| Compound | Symmetry | System | Theory | Remark | Top optical phonon [cm⁻¹] |
|---|---|---|---|---|---|
| Cr₇Ge | No. 200 | (001) plane strained biaxially by +1%, remaining dimensions unchanged | r²SCAN | without LO-TO splitting | 320 |